First-principles data

At the r2SCAN meta-GGA level, Nb3Pb2CaO9 [P-3m1] shows an average volume per atom of 13.2 Å³/atom.
According to HSE06 hybrid DFT, BiSc4Se3 [Pmmm] has a D(E) averaged from about 0.2 eV below to about 0.2 eV above EF of 0.451 states/eV per atom, a Hill shear modulus of 43.16 GPa, a Hill-averaged Young's modulus of 110.1 GPa, a ν_VRH of 0.275, a longitudinal sound speed in the polycrystalline material of 4.840 km s⁻¹ and a transverse wave speed cT in a polycrystalline solid of 2.695 km s⁻¹.
At the vdW-DF level, NiCoTa [Cmcm] (remark: doubtful: it includes the strain energy of another functional's geometry) shows a formation enthalpy of -0.23 eV per atom.
At the HSE06 hybrid DFT level, BeCu3O4 [P-43m] (remark: without LO-TO splitting) shows an ω_max(Γ) of 737 1/cm.
At the PET-OMat-S (machine-learned potential) level, Al4B3N6P [R3m] shows a B0 of 205 GPa.
According to DFT (PBEsol), ZnPtCoTi [F-43m] (remark: not the ground state) has a magnetization M of 0.24 μB/atom.
According to DFT (PBEsol), MnSnGe [I4mm] (spins up-down-up-down) has a largest atomic spin magnetic moment of 2.432 μ_B.
According to DFT (PBEsol), InScB2N4 [P3m1] (on the lattice of InAlB2N4) has a median ħω of optical transitions of 6.495 eV.
According to DFT (PBEsol), CdSr4O5 [C2/m] has a formation enthalpy of -2.47 eV per atom.
At the HSE06 hybrid DFT level, EuMg5 [C2/m] shows a formation enthalpy of 0.01 eV per atom.
At the HSE06 hybrid DFT level, ordered LaGe0.25Si0.75 [Pmm2] ((001)-plane biaxial strain: +1.5%) shows a computed Eg of 0.00 eV.
According to r2SCAN meta-GGA, tetragonal Mo2B [I4/mcm] ((100)-plane biaxial strain: +3%) has a unit cell dimension c of 4.900 Å, a mass per unit volume of 8.874 g/cm^3, a mean distance to the closest neighbouring atom of 2.384 Å, a smallest first-neighbour distance of molybdenum of 2.384 Å, a first-shell Mo bond distance (max.) of 3.141 Å and an out-of-plane strain normal to (100) of -2.186 %. Experiment gives unstrained Mo2B (tetragonal, I4/mcm) c = 4.735 Å and a density of 9.26 g/cm³.
According to DFT (PBEsol), PbGa2 [I4/mmm] has a B0 of 53 GPa.
At the r2SCAN meta-GGA level, HfBi2BaO6 [R3] shows a mass per unit volume of 8.487 g/cm^3, a mean distance to the closest neighbouring atom of 2.191 Å, a unit-cell parameter a of 6.069 Å, a unit cell dimension c of 15.27 Å and an average nearest-neighbor distance at the 6-coordinate Ba site of 2.696 Å.
According to DFT (PBEsol), Cu2InRh [Pmm2] (remark: without LO-TO splitting) has an ω_max(Γ) of 243 1/cm.
According to HSE03, La6C2BiSb [Fm-3m] has a ν_VRH of 0.234, a longitudinal sound speed in the polycrystalline material of 4.181 km s⁻¹, a transverse wave speed cT in a polycrystalline solid of 2.463 km s⁻¹ and an elastic Debye temperature θD of 267.2 K.